Computed values

perovskite (SrTiO3)_4 containing 1 substitutional Ba at Sr positions, (110) film at 0% biaxial strain, space group Pm, pseudocubic axes a ≤ b by r2SCAN+rVV10 (remark: not checked against measurements; for one orientation of the dopants; the cell is polar, so this may be a frozen ferroelectric's response; omits the quantum motion that keeps real SrTiO3 non-polar; includes local shifts around the defects) -> ionic contribution to the polarization based on formal charges 14.4 μC cm⁻²
amorphous SiO2 with 4.1 OH/nm², reaction WF6 → WF5* + F* at a full inhibitor layer of bis(dimethylamino)dimethylsilane (bound by SiMe2(NMe2)2 + H* → SiC4H12N* + C2H7N; 2.1 per nm²), 1.45 nm² cell by HSE06-D3(BJ)//r2SCAN+rVV10 (remark: not checked against measurements; a product has no bond to the surface, and might desorb; a surface atom is drawn up, over an unknown barrier; one patch of a glass that a learned potential made; the slab has a lower form) -> ΔEr for forming the adsorbed products from the non-interacting reactants -0.71 eV